First-principles data

Ti-doped Σ9 (221)[1-10] symmetric tilt grain boundary of fcc Ir, one solute per 0.89 nm² of boundary area; RPBE (remark: the same calculation in r2SCAN missed its lab check); impurity segregation energy from substitutional solution in bulk iridium, energetically most favourable site (negative if bound) -0.21 eV